Simulation summary

crystal  space group  system  functional  nearest N–Si separation [Å]  nearest N–Co separation [Å]  d(N–nearest ideal Si site) [Å]  jump length of N [Å]
CoSi  #198  N diffusing interstitially, at the highest-energy saddle point for 3D diffusion, N coordinated by 3 Si and 3 Co  DFT-r2SCAN  1.74  1.84  1.46  1.43